Calculated properties

At the r2SCAN level, Nb at the Σ11 (113)[1-10] symmetric tilt grain boundary of fcc Rh (solute coverage of one atom per 0.84 nm²) (remark: not checked against measurements) shows a surface segregation energy from a substitutional site in bulk Rh, solute at its most stable site on either fracture surface (negative if bound) of -0.07 eV.